DFT results

1T-niobium disulfide (P-3m1) (at a (0001) biaxial strain of +1%) was studied in GGA-PBE, where its mean density of states in a window of roughly ±0.4 eV centred on EF equals 0.513 states/eV per atom.

Co6Ge2Si4Zr (P3m1) was studied in WC (remark: doubtful: the average over energy may be far from the value at the Fermi level itself, and can even change the other way), where its mean density of states in a window of roughly ±0.4 eV centred on EF equals 0.669 states/eV per atom.

Within GGA-PBEsol, a neutral Ba-on-Sr antisite (next to 4 Ba and 4 Sr) in BaSr3 (Fm-3m) (32-atom cell) is found to have a mean density of states in a window of roughly ±0.4 eV centred on EF of 1.362 states/eV per atom.

Co3NTi (Pm-3m) was studied in WC, where its mean density of states in a window of roughly ±0.4 eV centred on EF equals 1.026 states/eV per atom, its near-EF spin polarization equals -14.21 % and its largest local spin magnetic moment μ_spin equals 0.829 μ_B.

Hf2SSe2Te (P3m1) (ε_biaxial = +1.2%, strain plane (0001) in the ordered-cell basis) was studied in rSCAN, where its mean density of states in a window of roughly ±0.4 eV centred on EF equals 0.133 states/eV per atom.

Within GFN1-xTB (tight binding), a Bi dopant on a Nb site (Bi_Nb) in NbS3SeW (P3m1) (1 in every 4 substituted) is found to have a mean density of states in a window of roughly ±0.4 eV centred on EF of 0.520 states/eV per atom.

Sn substituting for Al in Al2Cu (P-3m1) (1 in 18) was studied in DFT-LDA, where its mean density of states in a window of roughly ±0.4 eV centred on EF equals 0.264 states/eV per atom.

Within GGA-PBE, Ga2In2PSb3 (R3m) is found to have a mean density of states in a window of roughly ±0.4 eV centred on EF of 0.120 states/eV per atom.